formula & system & theory & remark & result \\
\hline
a free-standing (-101) film of 8 cation layers cut from monoclinic (P21/c) HfO2 & at -1.5% biaxial strain, bare & r2SCAN+rVV10 & not checked against measurements; the k-mesh can miss a band edge & ionisation energy (mean of both faces) 6.64 eV; E$_{vac}$ − E$_{CBM}$ averaged over both faces 2.34 eV; computed energy band gap (counting any surface states) 4.3 eV \\
Pca2_1 ZrO$_{2}$ (111) slab in vacuum (5 cation layers) & polarization along c, 1 OH⁻ adsorbed on the positive surface and 1 H⁺ on the negative surface per 46 Å² cell & one-shot HSE06 on r2SCAN+rVV10 orbitals and geometries & not checked against measurements; sensitive to the arrangement of H; the k-mesh can miss a band edge & IE (positive polar face) 7.28 eV; ionization potential (IP) of the negative polar face 6.90 eV; electron affinity of the positive polar surface 1.96 eV; electron affinity of the negative polar surface 1.57 eV; computed energy band gap (counting any surface states) 5.3 eV \\
a free-standing (011) film of 8 cation layers cut from polar orthorhombic (Pca21) Hf0.5Zr0.5O2 & polar axis c, Hf and Zr in alternate planes, with 1 HF taken up on each face per 37 Å² cell & r2SCAN+rVV10 & the same calculation in HSE06 missed its lab check; it may have no barrier to the lower form; sensitive to the arrangement of H; only metastable; the k-mesh can miss a band edge & ionisation potential from the bulk valence band maximum at the positively polarised face 7.02 eV; ionisation potential from the bulk valence band maximum at the negatively polarised face 8.95 eV \\